Computed values

Task: estimate the r2SCAN+rVV10 result for polar orthorhombic (Pca21) Hf0.5Zr0.5O2 with Sn on 6.25% of the cation sites (zero stress, one Hf15Zr15Sn2O64 SQS supercell, coherent switching path through the t-phase).
Answer: volume per cation site (at the transition state) 33.64 Å³ and theoretical band gap (at the transition state) 4.55 eV

Task: estimate the r2SCAN on HSE06 geometries result for C on Si's site in β-Si3N4 in P63/m (charge +1, spin 1/2, about Cs symmetry, nucleus: C with 3 N at 1.37 to 1.40 Å, part of the defect, 2.51 Å from the atom with the most spin).
Answer: net spin on the atom (in its Voronoi cell) -0.002 electrons

Q: What does transition-state theory on ωB97M-V//PBE0-D3(BJ) give for the gas-phase reaction GaCl2(OMe) → GaHCl2 + HCHO (remark: not checked against measurements)?
A: The log10 of the high-pressure rate constant in s⁻¹ (200 °C) is -5.3, the log10 of the high-pressure rate constant in s⁻¹ (300 °C) is -2.1 and the log10 of the high-pressure rate constant in s⁻¹ (400 °C) is 0.2.

Task: estimate the r²SCAN result for the Σ17 (334)[1-10] symmetric tilt grain boundary in CsCl-type IrAl.
Answer: shortest Al-Al distance 2.64 Å, shortest Al-Ir distance 2.41 Å and shortest Ir-Ir distance 2.75 Å